Calculated properties

- PtNi₆Zn₂ (C2/m): HSE06 computed bandgap 0.0 eV
- Sn₅Ge₂Si₅ (P3m1), V_Si⁰ (site 3 of 5), 36-atom host supercell, chemical potentials taken from the elemental phases: PBEsol formation energy 1.4 eV